r²SCAN ΔSCF run on MIM capacitor with TiN(001) electrodes, amorphous HfO2 and amorphous SiO2 dielectrics and 1.7 added O per nm², Si atom (bonded to 5 O at 1.63 to 1.81 Å; bonded to the added O; 3.8 Å into the amorphous SiO2 from the electrode's outer plane) at interstitial O (2.0 Å into the amorphous SiO2 from the electrode's outer plane) in a stack (remark: atoms' shifts narrowly missed their lab check; one small model of the interface; the shift's zero is unsure by a few tenths of an eV; the frozen core made Si's shifts 12% too large in test molecules) finished: Si 2p core-level shift relative to the mean binding energy 3 to 5.5 Å from the metal in defect-free amorphous SiO2 = -0.48 eV
DFT-r2SCAN run on ZnSe (F-43m), interstitial Cu atom at a coherent twin interface on the (111) plane, ortho-twin, in the +1 charge state finished: QTAIM charge of Cu at the energetically most favorable site in the fault = 0.39 e, nearest-neighbour distance of Cu at the lowest-energy site in the fault = 2.478 Å, Bader charge on Cu in the bulk-like region far from the fault = 0.39 e, Cu nearest-neighbour distance far from the fault plane = 2.479 Å
ωB97M-V//ωB97X-D3(BJ) run on gas-phase dissociation SnH3(OiPr)⁻ → SnH3⁻ + OiPr (remark: not checked against measurements) finished: dissociation energy at 0 K = 1.45 eV
CCSD(T)//ωB97X-D3(BJ) run on the gas-phase dissociative electron attachment e⁻ + Ru(CO)2(CNMe) → Ru(CO)2 + CNMe⁻ (as loosely held pieces), CNMe: methyl isocyanide (remark: not checked against measurements) finished: thermochemical threshold Eth(0 K) = 2.05 eV
DFT-HSE06 run on sapphire (Al2O3), P substituting for Al, total spin moment of 0 μB in the +2 charge state and 1 μB in the +1 charge state (remark: one charge is never the lowest (negative U); such energies were too low in their lab check) finished: vertical electron photoionization energy of the defect in charge state +1 = 5.77 eV, vertical PL energy, valence band hole captured by the defect at q = +1 = 2.34 eV
transition-state theory on r²SCAN+rVV10 run on bare Pt(111), 3-hexyne adsorbed, 1.07 nm² cell (remark: its electronic state is in doubt) finished: activation energy for molecular desorption from the Arrhenius equation at 250 °C = 3.21 eV, log10 of the attempt frequency for molecular desorption in s⁻¹ at 250 °C = 18.9, log10 of the molecular desorption rate constant in s⁻¹ at 150 °C = -19.3, log10 of the molecular desorption rate constant in s⁻¹ at 250 °C = -12.0, log10 of the molecular desorption rate constant in s⁻¹ at 350 °C = -7.1, log10 of the molecular desorption rate constant in s⁻¹ at 450 °C = -3.5
ωB97M-V//PBE0-D3(BJ) run on gas-phase reaction Ge(CF3)4 → Ge(CF3)3 + CF3 finished: bond strength as the dissociation enthalpy at T = 298 K = 306.5 kJ/mol, G(products) − G(reactants) at 298 K and 1 bar = 246 kJ/mol, G(products) − G(reactants) at 500 K and 1 bar = 203 kJ/mol, G(products) − G(reactants) at 700 K and 1 bar = 160 kJ/mol
transition-state theory on r²SCAN+rVV10 run on amorphous Si3N4 with 4.3 NH2 and 4.3 NH per nm², methoxo(methyl)bis(methylcyclopentadienyl)hafnium adsorbed on a full inhibitor layer of acetylacetone (enol) (bound by Hacac + NH2* → C5H7O2* + NH3; 3.4 per nm²), less one molecule per cell,, 1.16 nm² cell, gas at 10 Pa (remark: not checked against measurements; one patch of a glass that a learned potential made; the slab has a lower form; with estimated vibrations) finished: common logarithm of the fraction of sites occupied by the intact molecule at equilibrium at 250 °C, disregarding reactions = -7.0
RPBE//rev-vdW-DF2 run on the reaction SiH3Cl* → SiH2Cl* + H* on Si-terminated CoSi2(111) precovered with 16.1 Si per nm², 1.12 nm² cell (remark: DFT didn't follow the whole path; the clean surface's value is doubtful; it binds differently on the clean surface) finished: TS energy shift, covered minus clean surface, gas-referenced = 0.31 eV
LAK on r²SCAN geometries run on amorphous multicomponent oxide with In, Ga and Zn cations in a mole ratio of 2:1:3, O atom (bonded to 1 In and 3 Zn; 3.57 Å from the defect) at an O vacancy (charge +2; the missing O was bonded to 1 In, 1 Ga and 2 Zn; nearest metals Zn at 2.1 Å, Zn at 2.1 Å, In at 2.4 Å, Ga at 2.6 Å and In at 3.0 Å) (remark: such values missed their lab check; a learned potential made the glass) finished: ¹⁷O QCC (C_Q) = -1.43 MHz
DFT-r2SCAN run on I2 stacking fault on (0001) in a random wurtzite Ga0.75In0.25N alloy, segregation not included (remark: this method missed its lab check) finished: SFE = 59.4 mJ/m²
optB88-vdW//rev-vdW-DF2 run on CH3CHCH2 adsorbed on the (10-12) facet of TaSi2 with Si as the terminating layer (remark: the same calculation in rev-vdW-DF2 missed its lab check on binding energies) finished: ΔG_ads (harmonic approximation, 200 °C, 10 Pa) = 0.36 eV, ΔG_ads (harmonic approximation, 300 °C, 10 Pa) = 0.64 eV, ΔG_ads (harmonic approximation, 400 °C, 10 Pa) = 0.92 eV